First-principles data

crystal, space group, case, method, result, measured
Fe₂Pd₃Ni₃, Pm, "+1.5% biaxial strain in (001), no Poisson relaxation", GGA-PBEsol, mean NN distance 2.530 Å; shortest Fe nearest-neighbour distance 2.463 Å; largest Fe–ligand distance in the first coordination shell 2.714 Å, -
zinc-blende CdS, F-43m, +3% uniaxial strain along [110], r²SCAN, "directionally averaged hole effective mass (harmonic mean) 0.370 mₑ; strain energy 3.318 meV/atom; σ (uniaxial, tension positive) 1.399 GPa", unstrained CdS (phase not stated): hole mass = 0.8 m_e (weighted average)
C₈H₆As₂O₂Te₄, P1̄, at 1.5 gigapascals, HSE06+D3(BJ), electronic density of states near the Fermi level (within about 0.4 eV) 0.075 states/eV per atom, -
CuMnO₂, P1̄, -1% [100] uniaxial strain, r²SCAN, magnetic moment per atom 0.0 μB per atom, -